## ordered Sn₀.₅Si₀.₅O₂ in C2, monoclinic
r2SCAN meta-GGA results
formation energy from the elements: -2.22 eV/atom

## LiCo2 in P63/mmc, neutral Li-on-Co antisite (site 1 of 2), 36-atom cell
DFT (PBEsol) results
DOS within ~0.4 eV of EF: 0.971 states/eV per atom
spin polarisation near the Fermi level: -55.46 %
total spin moment per cell: 33.53 Bohr magnetons
maximum site-projected spin moment: 1.644 Bohr magnetons